First-principles data

Within MN12-L, SrCuSi [P63/mmc, #194] is found to have a density of states within about 0.2 eV of the Fermi level of 0.713 states/eV per atom.